Computed values

crystal & case & method & remark & harmonic frequency ω [cm^-1] \\
\hline
α-cristobalite SiO2(101) with 4.9 single silanols per nm² & band of the O-H stretch of hydrogen-bonded OH bonded to Hf and Si (one mode per cell) at the reacting site before the step O-HfCl3* + H2O2 → O-HfCl2(OOH)* + HCl (earlier: HfCl4 binds at O-H and loses Cl as HCl), 1.6 nm² cell & HSE06-D3(BJ) & such values missed their lab check in r2SCAN+rVV10 & 3656 \\